Simulation summary

With DFT (r2SCAN), we obtain for TaNb2Si6(001) (C222, no. 21) (19.7-Å-thick slab) a density of states within about 0.2 eV of the Fermi level of 0.497 states/eV per atom.
Calculations on an Al-on-Zn substitution in ordered Mg0.25Cd0.25Zn0.5Te (Amm2, no. 38) (site fraction 1/8) with hybrid DFT (HSE06) yield a calculated widest gap near the Fermi level of 1.772 eV and a calculated gap between filled and empty levels of 0.000 eV.